First-principles data

L10 CuAu (P4/mmm, tetragonal) by PBEsol+D3(BJ) => near-Fermi-level density of states (DOS, window half-width ≈ 0.4 eV) 0.304 states/eV per atom
Al3Ag3Co (R3m, rhombohedral), (11-20) face, 5.7 Å thick film by DFT-PBEsol (remark: doubtful: the cells may differ in a second way, such as a distortion that only some of them made, so their differences needn't come from the stated change) => near-Fermi-level density of states (DOS, window half-width ≈ 0.2 eV) 0.479 states/eV per atom, spin polarization ratio near the Fermi energy -17.62 %
TlLi2Cl3 (Immm, orthorhombic), (010) face, 5.1 Å thick film by DFT-r2SCAN => ionisation energy 7.17 eV
Ni3Rh4Ge (I4/mmm, tetragonal) by DFT-r2SCAN (remark: doubtful) => bulk elastic modulus 223 GPa
AgPd6Mn2 (C2/m, monoclinic), (100) face, 8.2 Å thick film by DFT-r2SCAN (remark: not the ground state) => γ_surf 1.72 J/m²
HgCaO2 (P63/mmc, hexagonal), (11-20) face, 3.6 Å thick film by SOGGA => computed bandgap energy 2.83 eV
Cd4Hg2Se3Te3 (Pm), neutral Cd vacancy (next to 1 Se and 3 Te), 24-atom cell, from the pure elements by DFT-HSE06 (remark: doubtful: it includes the strain energy of another functional's geometry) => E_f 3.19 eV
MgBa2SeO6 (Fm-3m, cubic), V_Mg[0], 40-atom simulation cell by PBE0 (remark: doubtful: the moment doesn't fit the electron count, so bands are partly filled on this k-mesh) => computed maximum gap around the Fermi energy 3.224 eV, computed energy gap between occupied and unoccupied states 0.000 eV, total spin moment ms of the cell 1 μB, maximum local spin moment 0.070 μB
La5As4Sb (Immm, orthorhombic) by TASK => near-Fermi-level density of states (DOS, window half-width ≈ 0.4 eV) 0.031 states/eV per atom
CuTi4InSe8 (I-4m2) by BEEF-vdW => near-Fermi-level density of states (DOS, window half-width ≈ 0.4 eV) 0.556 states/eV per atom, spin polarization ratio near the Fermi energy 63.28 %, maximum local spin moment 0.759 μB
Al4CuAg2Ir (P3m1, trigonal), O_i[0], 32-atom simulation cell by DFT (LDA) => near-Fermi-level density of states (DOS, window half-width ≈ 0.4 eV) 0.274 states/eV per atom
In2Co (Fddd, orthorhombic), (100) face, 7.7 Å thick film by DFT-r2SCAN => γ_surf 0.68 J/m²
CuSbSe (Pnma), (010) surface, 4.1 Å film by DFT-PBEsol => γ_surf 0.40 J/m²
TaTi (P4/nmm, tetragonal), (100) face, 4.9 Å thick film by SG4 => γ_surf 2.21 J/m²
Zr4CuC2N (R-3m) by optPBE-vdW => near-Fermi-level density of states (DOS, window half-width ≈ 0.4 eV) 0.522 states/eV per atom
MgSc4C2S (P-6m2), (11-20) surface, 6.7 Å film by DFT-r2SCAN => computed bandgap energy 0.00 eV